Calculated properties

Compound	Space group	System	Theory	Result
SrRhGe3(101) surface	I4mm, #107	Sr-terminated, with Ge and Rh beneath and, on the other side, Ge-terminated, with Ge and Rh beneath	r2SCAN meta-GGA	γ_avg 1.04 J m-2; isotropic part of the mean tensile surface stress 1.3 N/m
Ba4TiP4(110) surface	P-43n, #218	Ba-terminated, with P, Ba, BaP, TiP, Ba, P (out of BaP) and BaP beneath, from the bulk band edges	r2SCAN+rVV10	ionization potential 2.53 eV